First-principles data

Calculations on a bilayer of α-In2Se3-type In2Te3 (fourfold side up) on α-In2Se3-type In2Te3 (fourfold side down) in AbBcA AbCcA stacking (sites lettered from the bottom, anions in capitals) with r2SCAN+rVV10 (remark: not checked against measurements; a layer's own planes slip at some shifts, so it may keep its form only by symmetry) yield an energy relative to AbBcA BcAaB stacking of 126.46 meV per unit cell and an interlayer spacing between the facing atomic planes of 4.196 Å.